Calculated properties

Compound & Symmetry & Case & Theory & Result \\
\hline
ZnMg₂Cl₆ & - & 2D form & PBE+U & VBM depth below vacuum 8.15 eV \\
MoHfO₅ & Pm, monoclinic & - & GGA-PBEsol & cell parameter a 3.921 Å; b 3.759 Å; c-axis lattice parameter 6.461 Å; D_calc 6.247 g/cc; avg. NN distance r_NN 1.877 Å; avg. distance from Mo to its 6 NNs 1.919 Å \\